Calculated properties

| Formula | Symmetry | System | Method | Remark | Result | lab value |
|---|---|---|---|---|---|---|
| MnP-type palladium monosilicide (010) surface | Pnma, no. 62 | t_film = 8.7 Å | GGA-PBEsol | - | density of states N(E) averaged over approximately EF ± 0.2 eV 0.413 states/eV per atom | - |
| Cd2STe2Zn (010) surface | Cm, no. 8 | t_film = 6.6 Å | GGA-PBE | - | electron affinity χ 3.86 eV | - |
| beta-copper monochloride (10-10) surface | - | t_film = 6.4 Å | GGA-PBE | - | VBM depth below vacuum 5.00 eV | - |
| rock salt lutetium(III) nitride (001) surface | - | t_film = 14.3 Å | HSE | - | computed Eg 1.17 eV | bulk LuN (rock-salt, Fm-3m): band gap = 1.6 eV |
| ordered Hf0.5Zr0.5O2 | P-4m2, no. 115 | F_{O} (next to 2 Zr), 25% F-doped | r²SCAN | doubtful | total spin magnetic moment of the cell 1 μB | - |
| gamma-molybdenum monocarbide (11-20) surface | P-6m2, no. 187 | t_film = 4.3 Å | GGA-PBE | doubtful: it includes the strain energy of another functional's geometry | γ_surf 3.39 J/m2 | - |
| B1 potassium fluoride (001) surface | - | t_film = 13.6 Å | PBE+D4 | - | VBM depth below vacuum 5.91 eV | KF (Fm-3m): ionisation energy = 10.44 eV (photoelectric threshold) |
| Br8Li6V | Fm-3m, no. 225 | - | LDA | - | hole eff. mass (directional harmonic avg.) 4.261 m₀; maximum local spin moment 2.553 μB | - |
| ordered FeSn0.5Si0.5 | P-6m2, no. 187 | - | PET-OMat-S (machine-learned potential) | - | elastic stiffness coefficient c44 57.47 GPa; Γ-point frequency of the computational cell's topmost phonon branch 420.4 cm⁻¹ | - |
| MgHg3ZnTe5 | Imm2 | (100) surface, 9.1 Å film | HSE | - | VBM depth below vacuum 5.55 eV | - |
| ordered ZnS0.75Se0.25 | Amm2, no. 38 | Vac_{Se}[0], 48-atom supercell, elemental reference states | GGA-PBE | - | formation energy 3.13 eV | - |
| Ba4In2S5Te2 | P4/mbm, no. 127 | Vac_{In}[0], 26-atom supercell, elemental reference states | PET-OMat-S (machine-learned potential) | - | formation energy 4.24 eV | - |
| ordered Ta0.5Nb0.5Se4 (100) surface | P422, no. 89 | t_film = 12.0 Å | GGA-PBE | - | density of states N(E) averaged over approximately EF ± 0.2 eV 0.420 states/eV per atom | - |
| CsICl2 | R-3m | Te substituting for I, 1 in 8 | GGA-PBEsol | - | length of lattice vector a 6.198 Å; c lattice constant 12.25 Å; average of the 2 shortest interatomic distances from the doping site 2.557 Å; volume change per atom -0.607 % | - |
| ordered GeS0.5Se0.5 | Pmc2_1, no. 26 | two-dimensional crystal, 3L | rVV10 | doubtful | electron affinity χ 3.58 eV | - |
| FeMnNi | I4mm, no. 107 | - | SevenNet-l3i5 (machine-learned potential) | - | ΔHf -0.07 eV per atom | - |